An In atom (neighbours O at 2.08, 2.09, 2.10, 2.20 and 2.27 Å; nearest metal Zn at 3.04 Å; 4.8 Å from the defect) at an O vacancy holding one H (charge 0; as H on metal; the missing O was bonded to 2 In and 1 Ga; nearest metals Ga at 1.8 Å, In at 2.3 Å, Zn at 2.9 Å, In at 3.0 Å and Ga at 3.1 Å) in amorphous InGaZnO4 of low density (4.75 g/cm³) was studied in r²SCAN (remark: not checked against measurements; a learned potential made the glass; this method's Ga and In couplings were 30 to 70% too small in two measured radicals; the isotropic part lacks core polarization; this form is never the stable one in HSE06), where its isotropic part of the ¹¹⁵In hyperfine tensor equals 201 MHz, its principal value of A(¹¹⁵In) with the smallest magnitude equals 197 MHz, its ¹¹⁵In HFCC (intermediate-magnitude principal component) equals 198 MHz and its principal ¹¹⁵In hyperfine coupling constant of greatest magnitude equals 208 MHz.